DFT results

an optimally tuned hybrid (PBE-based, with a spin-orbit correction) gives spinel zinc gallate (Fd3̄m, No. 227) a computed difference between the minimum direct gap and the fundamental gap with the optimally tuned hybrid functional of 0.20 eV.

r2SCAN+rVV10 predicts that Tl4HgTe2Se (Iba2) has a volumetric mass density of 8.97 g/cm3 and a cohesion energy of 2.54 eV atom⁻¹.

r2SCAN+rVV10 gives CuClF (Pmmn, No. 59) a volumetric mass density of 3.77 g/cm3 and a cohesion energy of 3.38 eV atom⁻¹.

DFT (r2SCAN) predicts that CsAs₃F₁₀ (Pm, No. 6) has a V/N of 19.6 Å³/atom.